DFT results

| compound | method | remark | result |
|---|---|---|---|
| surface reaction CH2N_ads → HCN_ads + H_ads on NiSi(111), Ni/Si termination | harmonic transition-state theory on optB88-vdW//rev-vdW-DF2 | the same calculation in rev-vdW-DF2 missed its lab check on barriers | log10 kf(200 °C) in s⁻¹ -0.3; log10 kf(300 °C) in s⁻¹ 2.1; log10 kf(400 °C) in s⁻¹ 3.8; log10 of the reverse rate constant in s⁻¹ at 300 °C, per site at unit coverages 0.7 |
| surface reaction MoO2Br2* + H* → MoO2Br* + HBr* on the Si-terminated (112) surface of tetragonal MoSi2 | harmonic transition-state theory on rev-vdW-DF2 | this method missed its lab check on barriers | lg(kf/s⁻¹) at 200 °C, site-normalised, unit coverages 0.9; lg(kf/s⁻¹) at 300 °C, site-normalised, unit coverages 3.1; lg(kf/s⁻¹) at 400 °C, site-normalised, unit coverages 4.7 |